PBEsol gives Ba4Au3 (space group R-3m, #166) a softest optical mode frequency at q = 0 (negative if unstable) of 37.71 cm^-1.
PBEsol predicts that RbKNaSb (space group P-3m1, #164) has a softest optical mode frequency at q = 0 (negative if unstable) of 38.16 cm^-1.